First-principles data

Rb6GaAs3 (P2_1/m) was studied in r2SCAN+rVV10, where its EFG Vzz (Ga) equals 13.9 ×10²¹ V/m², its ηQ(Ga) equals 0.19, its Ga quadrupolar coupling constant CQ (absolute value) equals 57.5 MHz and its maximum gallium nuclear quadrupole resonance (NQR) frequency equals 28.9 MHz.

Ba3Ca2(PO4)3F (P63/m) was studied in r2SCAN + SOC, where its spin-splitting energy ΔE (VB) equals 0.00 meV, its spin-splitting coefficient αVB equals 0.00 eV Å, its conduction-band spin splitting Δc equals 0.00 meV and its k-linear conduction-band spin-splitting coefficient equals 0.00 eV Å.

Within r²SCAN, ordered RuGa0.25Al0.75 (Pmmm) is found to have a ρ × λ (worst axis) of 7.82 ×10⁻¹⁶ Ω m².

Within r2SCAN+rVV10, YTe (P6_3/mmc) is found to have a bare Drude plasma energy of 2.43 eV, a lowest principal unscreened plasma frequency of 2.01 eV, a position of the lowest plasmon resonance of 15.91 eV, a localized surface plasmon resonance quality factor −ε1/ε2 at 633 nm of 0.97, a solar absorptivity of the opaque material of 46 % and a visible light transmittance of a 10 nm film of 67 %.

LaBiO3 (P2_1/c) was studied in r²SCAN, where its electron occupation of the 6p subshell per bismuth atom equals 1.4, its VBM-referenced center of mass of the occupied Bi 6p partial DOS equals -3.70 eV, its electron occupation of the 2p subshell per oxygen atom equals 4.9 and its VBM-referenced center of mass of the occupied O 2p partial DOS equals -2.26 eV.

Tl2RhF6 (P-3m1) was studied in r²SCAN, where its net magnetization equals 0.0 μB per atom.

Within r²SCAN, Ca2Zn4AlSi3 (P-4m2) is found to have an E_form of -0.3 eV atom⁻¹.

Within r2SCAN+rVV10 shifted to the HSE06 gap, C20H32Ag2N6O6P2 (P-1) is found to have a n(589 nm) at 31° from c of 1.69, a n (λ = 589 nm, E at 38° to b) of 1.81 and a 589 nm refractive index along an indicatrix axis inclined at 24° to a of 1.89.